| compound | case | theory | remark | stable charge across the gap of Ge [e] |
|---|---|---|---|---|
| GeO2/Ge(110) interface with a nearby oxygen vacancy | site in the amorphous GeO2 film, 2.0 Å off interface 1, CN = 2 (Ge) | HISS | one site in one model; shallow levels aren't counted | 0.00 |